DFT results

Q: What does HSE06 hybrid DFT give for Na on Hf's site in monoclinic HfO2 (P21/c) (charge -3)?
A: The distance between Na and its nearest O neighbour is 2.17 Å, the bond-stretching force constant k between Na and its nearest O neighbor is 3.0 eV/Å², the separation of sodium from its 2nd nearest neighbouring oxygen atom is 2.19 Å, the bond-stretching force constant between sodium and its 2nd closest oxygen atom is 2.6 eV/Å², the separation between sodium and its 3rd closest neighbouring oxygen atom is 2.25 Å and the Na–O bond-stretching force constant k (3rd closest O atom) is 1.8 eV/Å².

Task: estimate the HSE06 hybrid DFT result for Na on Zn's site in ZnInGaO4 (R3m) (ordered model, charge -1) (remark: its small supercell probably lowers the symmetry).
Answer: distance between Na and its nearest O neighbour 2.15 Å, bond-stretching force constant k between Na and its nearest O neighbor 4.0 eV/Å², interatomic distance r between Na and its 2nd–4th closest O atoms 2.18 Å, Na–O stretching force constant for the 2nd to 4th nearest O atoms 3.4 eV/Å², Na–O distance (5th nearest O atom) 2.46 Å and Na–O stretching force constant for the 5th nearest O atom 0.1 eV/Å²

Task: estimate the r2SCAN meta-GGA result for the Na_Sn defect in rutile SnO2 (P42/mnm) (in the q = -3 charge state).
Answer: interatomic separation r(Na-O) for the 2 O atoms closest to Na 2.17 Å, spring constant along the Na–O axis for each of the 2 nearest O atoms 3.6 eV/Å², distance from Na to each of its 3rd to 6th closest O neighbors 2.23 Å and spring constant for stretching between sodium and the 3rd to 6th closest oxygen atoms 2.4 eV/Å²

Task: estimate the r2SCAN meta-GGA result for Na on Ga's site in alpha-Ga2O3 (R-3c) (charge -2).
Answer: interatomic separation r(Na-O) for the 3 O atoms closest to Na 2.11 Å, spring constant along the Na–O axis for each of the 3 nearest O atoms 5.2 eV/Å², 4th to 6th shortest Na–O interatomic distance 2.27 Å and bond-stretching force constant k between Na and its 4th through 6th closest O atoms 1.7 eV/Å²